formula, space group, system, functional, out-of-plane strain ε_⊥ for the (0001) orientation [%]
ZnMgSeTe, R3m, +1.6% biaxial strain in the (0001) plane, r2SCAN, -1.116
SnSi2Ge3, P3m1, -1.5% biaxial strain in the (0001) plane, PBEsol, 0.778
Al2SrC2, P-3m1, -1% biaxial strain in the (0001) plane, r2SCAN, 0.352
AlInSc2N4, R-3m, +1.5% biaxial strain in the (0001) plane, r2SCAN, -0.660
In5N2PAs2, R3m, +2.4% biaxial strain in the (0001) plane, r2SCAN, -1.508
CaHOF, R3m, +0.8% biaxial strain in the (0001) plane, r2SCAN, -0.489
CdHfN2, R-3m, +0.8% biaxial strain in the (0001) plane, r2SCAN, -0.532
SnTiS4, P-3m1, +1.5% biaxial strain in the (0001) plane, r2SCAN+D3(BJ), -0.992
Pb4SnTe5, R-3m, -2% biaxial strain in the (0001) plane, r2SCAN, 2.008
Ag2ScNaCl6, R3, -0.75% biaxial strain in the (0001) plane, r2SCAN, 0.980
Ca2SrAs2, P-3m1, -1.2% biaxial strain in the (0001) plane, r2SCAN, 1.285
PtSn2Se6, P-31m, +1.5% biaxial strain in the (0001) plane, r2SCAN+rVV10, -1.655
Al3InN4, P3m1, +2.4% biaxial strain in the (0001) plane, r2SCAN, -1.380
SnGe2C, R3m, -2% biaxial strain in the (0001) plane, r2SCAN, 0.669
Mo2WTaS8, P3m1, +1% biaxial strain in the (0001) plane, r2SCAN+D3(BJ), -0.321
In2GaAsSb2, P3m1, +0.75% biaxial strain in the (0001) plane, r2SCAN, -0.399
In2ScN3, P3m1, +1% biaxial strain in the (0001) plane, r2SCAN, -0.718
Ga4InPAs4, R3m, +0.75% biaxial strain in the (0001) plane, HSE06, -0.333
Hf3S2Se2Te2, P3m1, -2.25% biaxial strain in the (0001) plane, r2SCAN+D3(BJ), 1.071
GeSi3, R3m, -0.8% biaxial strain in the (0001) plane, r2SCAN, 0.305
Al3NiRu2, P-3m1, +4.5% biaxial strain in the (0001) plane, r2SCAN, -2.051
Al5In2As4P3, R3m, +0.5% biaxial strain in the (0001) plane, r2SCAN, -0.255
AlGa3N4, P3m1, +2.4% biaxial strain in the (0001) plane, r2SCAN, -1.164
GaCdSbTe, R3m, +2.25% biaxial strain in the (0001) plane, r2SCAN, -1.277
CsK2InCl6, R3, -1% biaxial strain in the (0001) plane, r2SCAN, 1.359
SiSn, P63mc, -2% biaxial strain in the (0001) plane, HSE06, 0.874
BaCN2 (barium cyanamide), R-3m, +0.5% biaxial strain in the (0001) plane, HSE06, -0.395
NbLi3S3Te, R3m, -2% biaxial strain in the (0001) plane, r2SCAN, 2.138
Au3Pt2, R-3m, -2% biaxial strain in the (0001) plane, r2SCAN, 2.385
SnSi7, P3m1, +2.4% biaxial strain in the (0001) plane, r2SCAN, -0.682
Al3GaN2P2, P3m1, +1.5% biaxial strain in the (0001) plane, r2SCAN, -0.869
Si3Ge7, R3m, +1% biaxial strain in the (0001) plane, r2SCAN, -0.338